* amorphous Ga-Zn oxide (Ga:Zn = 5:1), O atom (neighbours Ga at 1.90 Å (which has 4 O), Ga at 1.90 Å (5 O), Ga at 2.12 Å (5 O), Zn at 2.14 Å (4 O); 3.09 Å from the defect) at an O vacancy (charge +2; the missing O was bonded to 3 Ga and 1 Zn; nearest metals Ga at 2.1 Å, Ga at 2.3 Å, Ga at 2.8 Å, Zn at 2.9 Å and Ga at 3.1 Å), 1 eV broadening, energy scale calibrated to ZnO's measured peak: r2SCAN with a full core hole (remark: not checked against measurements; a learned potential made the glass; includes a lasting rearrangement of the glass) O K-edge absorption intensity at the top of peak 1 of 2 (as a cross section) 1.14 Mb, O K-edge XAS peak cross-section (peak 2 of 2) 1.25 Mb
* amorphous InGaZnO_x (In/Ga/Zn molar ratio 2/1/3), O atom (neighbours Zn at 1.95 Å (which has 4 O), Zn at 1.96 Å (4 O), Zn at 1.96 Å (4 O), In at 2.39 Å (6 O)), defect-free, quenched sample 3, 1 eV broadening, energy scale calibrated to ZnO's measured peak: r2SCAN with half a core hole (remark: not checked against measurements; a learned potential made the glass) O K-edge absorption intensity at the top of peak 1 of 3 (as a cross section) 0.99 Mb, O K-edge XAS peak cross-section (peak 2 of 3) 1.03 Mb, O K-edge absorption cross section at the 3rd of 3 peaks 0.47 Mb
* amorphous In-Zn-O with In:Zn = 1:2, O atom (neighbours Zn at 1.91 Å (which has 4 O), Zn at 2.01 Å (5 O), Zn at 2.06 Å (4 O), In at 2.12 Å (6 O)), defect-free, quenched sample 7, 1 eV broadening, energy scale calibrated to ZnO's measured peak: r2SCAN with half a core hole (remark: not checked against measurements; a learned potential made the glass) O K-edge absorption intensity at the top of peak 1 of 3 (as a cross section) 0.78 Mb, O K-edge XAS peak cross-section (peak 2 of 3) 1.01 Mb, O K-edge absorption cross section at the 3rd of 3 peaks 0.50 Mb
* amorphous In-Ga-O with In:Ga = 1:2, O atom (neighbours Ga at 1.82 Å (which has 4 O), Ga at 1.85 Å (4 O), In at 2.16 Å (6 O); 3.89 Å from the defect) at an O vacancy (charge +2; the missing O was bonded to 1 In and 2 Ga; nearest metals Ga at 2.1 Å, Ga at 2.2 Å, In at 2.9 Å, In at 3.3 Å and Ga at 3.4 Å), 1 eV broadening, energy scale calibrated to ZnO's measured peak: r2SCAN with a full core hole (remark: not checked against measurements; a learned potential made the glass) O K-edge absorption intensity at the top of peak 1 of 4 (as a cross section) 1.25 Mb, O K-edge XAS peak cross-section (peak 2 of 4) 0.84 Mb, O K-edge absorption cross section at the 3rd of 4 peaks 0.80 Mb, oxygen K-edge X-ray absorption cross section at peak 4 of 4 0.81 Mb
* amorphous InGaZnO4 cooled from the melt at 3 K/ps, O atom (neighbours In at 2.03 Å (which has 5 O), In at 2.13 Å (5 O), In at 2.20 Å (6 O); 2.76 Å from the defect) at an O vacancy (charge +2; the missing O was bonded to 1 In and 1 Ga; nearest metals In at 2.3 Å, Zn at 2.9 Å, Ga at 3.1 Å, In at 3.2 Å and In at 3.3 Å), 1 eV broadening, energy scale calibrated to ZnO's measured peak: r2SCAN with a full core hole (remark: not checked against measurements; a learned potential made the glass; includes a lasting rearrangement of the glass) O K-edge absorption intensity at the top of peak 1 of 5 (as a cross section) 0.37 Mb, O K-edge XAS peak cross-section (peak 2 of 5) 0.87 Mb, O K-edge absorption cross section at the 3rd of 5 peaks 0.69 Mb, oxygen K-edge X-ray absorption cross section at peak 4 of 5 0.73 Mb, oxygen K-edge X-ray absorption cross section at peak 5 of 5 0.41 Mb
* amorphous In-Zn oxide (In:Zn = 1:1), O atom (neighbours Zn at 1.93 Å (which has 4 O), In at 2.06 Å (5 O), In at 2.19 Å (6 O), In at 2.52 Å (5 O)), defect-free, quenched sample 6, rearranged to a lower form, 1 eV broadening, energy scale calibrated to ZnO's measured peak: r2SCAN with a full core hole (remark: not checked against measurements; a learned potential made the glass) O K-edge absorption intensity at the top of peak 1 of 3 (as a cross section) 0.79 Mb, O K-edge XAS peak cross-section (peak 2 of 3) 0.86 Mb, O K-edge absorption cross section at the 3rd of 3 peaks 0.63 Mb
* amorphous In-Ga-Zn oxide (In:Ga:Zn = 2:3:1), O atom (neighbours Ga at 2.01 Å (which has 5 O), Ga at 2.03 Å (5 O), In at 2.10 Å (5 O), In at 2.39 Å (6 O)), defect-free, quenched sample 8, 1 eV broadening, energy scale calibrated to ZnO's measured peak: r2SCAN with half a core hole (remark: not checked against measurements; a learned potential made the glass) O K-edge absorption intensity at the top of peak 1 of 4 (as a cross section) 1.34 Mb, O K-edge XAS peak cross-section (peak 2 of 4) 0.95 Mb, O K-edge absorption cross section at the 3rd of 4 peaks 0.83 Mb, oxygen K-edge X-ray absorption cross section at peak 4 of 4 0.46 Mb
* amorphous In-Zn-O with In:Zn = 5:1, O atom (neighbours Zn at 1.91 Å (which has 4 O), In at 2.11 Å (6 O), In at 2.15 Å (6 O)), defect-free, quenched sample 5, rearranged to a lower form, 1 eV broadening, energy scale calibrated to ZnO's measured peak: LAK with a full core hole on r2SCAN geometries (remark: not checked against measurements; a learned potential made the glass) O K-edge absorption intensity at the top of peak 1 of 3 (as a cross section) 0.93 Mb, O K-edge XAS peak cross-section (peak 2 of 3) 0.88 Mb, O K-edge absorption cross section at the 3rd of 3 peaks 0.34 Mb
* amorphous In-Ga-O with In:Ga = 1:5, O atom (neighbours Ga at 1.77 Å (which has 4 O), Ga at 1.80 Å (4 O); 2.2 Å from the defect) at an O vacancy (charge +2; the missing O was bonded to 1 In and 2 Ga; nearest metals Ga at 2.0 Å, In at 2.4 Å, Ga at 2.5 Å, Ga at 3.4 Å and Ga at 3.7 Å), 1 eV broadening, energy scale calibrated to ZnO's measured peak: r2SCAN with half a core hole (remark: not checked against measurements; a learned potential made the glass; the structure isn't a minimum in HSE06; includes a lasting rearrangement of the glass) O K-edge absorption intensity at the top of peak 1 of 4 (as a cross section) 0.88 Mb, O K-edge XAS peak cross-section (peak 2 of 4) 0.91 Mb, O K-edge absorption cross section at the 3rd of 4 peaks 0.72 Mb, oxygen K-edge X-ray absorption cross section at peak 4 of 4 0.57 Mb
* amorphous Ga-Zn-O with Ga:Zn = 2:1, O atom (neighbours Ga at 1.90 Å (which has 4 O), Ga at 1.90 Å (4 O), Ga at 1.95 Å (4 O); 2.37 Å from the defect) at an O vacancy (charge +2; the missing O was bonded to 2 Ga and 2 Zn; nearest metals Ga at 2.2 Å, Zn at 2.4 Å, Ga at 2.4 Å, Zn at 2.7 Å and Zn at 2.8 Å), 1 eV broadening, energy scale calibrated to ZnO's measured peak: r2SCAN with a full core hole (remark: not checked against measurements; a learned potential made the glass) O K-edge absorption intensity at the top of peak 1 of 4 (as a cross section) 1.30 Mb, O K-edge XAS peak cross-section (peak 2 of 4) 0.62 Mb, O K-edge absorption cross section at the 3rd of 4 peaks 0.70 Mb, oxygen K-edge X-ray absorption cross section at peak 4 of 4 0.73 Mb
* amorphous In-Ga-Zn oxide (In:Ga:Zn = 3:2:1), O atom (neighbours Ga at 1.85 Å (which has 4 O), In at 2.12 Å (5 O), In at 2.25 Å (6 O)), defect-free, quenched sample 8, 1 eV broadening, energy scale calibrated to ZnO's measured peak: LAK with a full core hole on r2SCAN geometries (remark: not checked against measurements; a learned potential made the glass) O K-edge absorption intensity at the top of peak 1 of 4 (as a cross section) 0.99 Mb, O K-edge XAS peak cross-section (peak 2 of 4) 0.78 Mb, O K-edge absorption cross section at the 3rd of 4 peaks 0.70 Mb, oxygen K-edge X-ray absorption cross section at peak 4 of 4 0.37 Mb
* amorphous Ga-Zn-O with Ga:Zn = 1:2, O atom (neighbours Zn at 1.89 Å (which has 4 O), Zn at 2.02 Å (4 O), Zn at 2.07 Å (4 O), Zn at 2.16 Å (4 O)), defect-free, quenched sample 7, rearranged to a lower form, 1 eV broadening, energy scale calibrated to ZnO's measured peak: r2SCAN with half a core hole (remark: not checked against measurements; a learned potential made the glass) O K-edge absorption intensity at the top of peak 1 of 4 (as a cross section) 1.01 Mb, O K-edge XAS peak cross-section (peak 2 of 4) 1.10 Mb, O K-edge absorption cross section at the 3rd of 4 peaks 0.61 Mb, oxygen K-edge X-ray absorption cross section at peak 4 of 4 0.53 Mb
* amorphous In-Zn-O with In:Zn = 2:1, O atom (neighbours Zn at 1.99 Å (which has 4 O), In at 2.10 Å (5 O), In at 2.15 Å (5 O)), defect-free, quenched sample 1, 1 eV broadening, energy scale calibrated to ZnO's measured peak: r2SCAN with half a core hole (remark: not checked against measurements; a learned potential made the glass) O K-edge absorption intensity at the top of peak 1 of 4 (as a cross section) 0.97 Mb, O K-edge XAS peak cross-section (peak 2 of 4) 0.85 Mb, O K-edge absorption cross section at the 3rd of 4 peaks 0.74 Mb, oxygen K-edge X-ray absorption cross section at peak 4 of 4 0.45 Mb
* amorphous Ga2O3, O atom (of a hydroxyl; neighbours Ga at 1.91 Å (which has 4 O), Ga at 2.05 Å (6 O), Ga at 2.30 Å (6 O); H at 0.976 Å; 0.98 Å from the defect) at interstitial H (charge +1; as a hydroxyl; nearest metals Ga at 2.3 Å, Ga at 2.4 Å, Ga at 2.7 Å, Ga at 2.7 Å and Ga at 3.0 Å), 1 eV broadening, energy scale calibrated to ZnO's measured peak: LAK with a full core hole on r2SCAN geometries (remark: not checked against measurements; a learned potential made the glass) O K-edge absorption intensity at the top of peak 1 of 2 (as a cross section) 1.71 Mb, O K-edge XAS peak cross-section (peak 2 of 2) 1.14 Mb
* amorphous In-Ga-O with In:Ga = 2:1, O atom (neighbours In at 2.05 Å (which has 6 O), In at 2.12 Å (6 O), In at 2.17 Å (6 O), In at 2.65 Å (5 O); 2.75 Å from the defect) at an O vacancy (charge 0; the missing O was bonded to 2 In and 1 Ga; nearest metals In at 1.6 Å, Ga at 1.7 Å, In at 2.6 Å, In at 3.3 Å and In at 3.6 Å), 1 eV broadening, energy scale calibrated to ZnO's measured peak: LAK with a full core hole on r2SCAN geometries (remark: not checked against measurements; a learned potential made the glass) O K-edge absorption intensity at the top of peak 1 of 3 (as a cross section) 1.00 Mb, O K-edge XAS peak cross-section (peak 2 of 3) 0.62 Mb, O K-edge absorption cross section at the 3rd of 3 peaks 0.68 Mb
* amorphous In-Ga oxide (In:Ga = 1:1), O atom (neighbours Ga at 1.91 Å (which has 5 O), In at 2.09 Å (6 O), In at 2.11 Å (5 O)), defect-free, quenched sample 5, 1 eV broadening, energy scale calibrated to ZnO's measured peak: r2SCAN with a full core hole (remark: not checked against measurements; a learned potential made the glass) O K-edge absorption intensity at the top of peak 1 of 2 (as a cross section) 1.09 Mb, O K-edge XAS peak cross-section (peak 2 of 2) 0.91 Mb
* amorphous In-Zn-O with In:Zn = 1:3, O atom (neighbours Zn at 1.94 Å (which has 4 O), Zn at 1.95 Å (4 O), Zn at 1.98 Å (4 O), Zn at 2.10 Å (4 O)), defect-free, quenched sample 6, 1 eV broadening, energy scale calibrated to ZnO's measured peak: LAK with a full core hole on r2SCAN geometries (remark: not checked against measurements; a learned potential made the glass) O K-edge absorption intensity at the top of peak 1 of 2 (as a cross section) 0.89 Mb, O K-edge XAS peak cross-section (peak 2 of 2) 1.02 Mb